DFT results

N on Si's site with added H near the interface of nitrided SiO2 on Si(001) (2.6 angstroms inside the silicon from interface 1) was studied in HSE06 (remark: one site in one model; includes a wider rearrangement of the stack; not checked against measurements), where its H binding energy referenced to an interstitial site 8.6 Å inside the Si (Fermi energy at the CBM of Si, positive if favorable) equals 2.43 eV.

substitutional Li on the Ru site in amorphous Ru<sub>50</sub>Zr<sub>50</sub> (mean value over the sites sampled) was studied in r2SCAN (remark: not checked against measurements; a learned potential made the glass; sites were chosen for an easy hop of the host's atom), where its vacancy binding energy, E<sub>b</sub>, with a neighbouring Ru vacancy (positive if attractive) equals -0.12 eV.

Fe at a substitutional site (FeC) in cubic diamond (C) (q = -1, S = 1/2, approximately C_3v symmetry) was studied in PBEsol on HSE06 geometries, where its total spin population on the C atoms equals 0.48 electrons and its total spin population on the Fe atoms equals 0.52 electrons.

Within HSE06 on r2SCAN+rVV10 geometries, Mg:Hf<sub>0.5</sub>Zr<sub>0.5</sub>O<sub>2</sub>, tetragonal P42/nmc, 3.12% cation-site substitution with 1.56% compensating and 1.56% additional uncompensated O-site vacancies (unstressed, disorder represented by a single Zr<sub>16</sub>Hf<sub>15</sub>MgO<sub>62</sub> quasirandom cell) (remark: the same calculation in r2SCAN+rVV10 missed its lab check) is found to have an energy relative to the polar orthorhombic Pca2_1 phase of 33.9 meV per formula unit.

(In, F) co-substituted perovskite CaTiO<sub>3</sub> (1 In on Ti sites and 1 F on O sites per 8 formula units) (lowest-energy configuration found, zero stress, space group P1, pseudocubic axes with a ≤ b ≤ c) was studied in LDA (remark: not checked against measurements), where its unit-cell edge length a equals 3.781 angstrom, its cell length b equals 3.796 angstrom, its cell length c equals 3.816 angstrom, its V/Z equals 54.73 Å³, its mean bridging-anion bond angle between neighbouring octahedra equals 150.8 deg and its maximum deviation of the cell angles from 90° equals 1.6 deg.

Within ωB97M-V/SMD//B3LYP-D4 with no outer waters, the aqueous [Hf(C<sub>3</sub>H<sub>4</sub>O<sub>3</sub>)(H<sub>2</sub>O)<sub>6</sub>]²⁺ ion (dodecahedral, singlet, ligand bound by 1 alcohol O and 1 carboxyl O; ligand, in any protonation state: L-lactate) is found to have a Hf charge in Knizia's intrinsic atomic orbital scheme of 1.78 e, an intrinsic atomic orbital charge on the L-lactate ligand of -1.07 e, a mean IAO partial charge on the H₂O ligands of 0.22 e and an IAO charge on the most positive H of 0.449 e.

A Ga atom (bonded to 4 O; to 5 O without the defect; 2.38 Å from the defect) at an O vacancy with two H 2.1 and 4.1 Å away (charge +2; as one H on metal and a hydroxyl; the missing O was bonded to 1 In and 2 Ga; the metals nearest to the vacant site are Ga at 2.4 Å, In at 2.5 Å, Ga at 2.6 Å, In at 3.2 Å and In at 3.3 Å) in amorphous In-Ga-Zn oxide (In:Ga:Zn = 3:2:1) was studied in LAK on r2SCAN geometries (remark: such values missed their lab check; a learned potential made the glass), where its NQCC C_Q for Ga-71 equals 21.1 MHz.

the gas-phase dissociative ionization e⁻ + Sc(NH2)(OEt)2 → Sc(NH2)(OEt) + OEt⁺ (rearranged) + 2 e⁻ was studied in ωB97M-V//ωB97X-D3(BJ) (remark: not checked against measurements), where its thermochemical onset at 0 K equals 11.24 eV.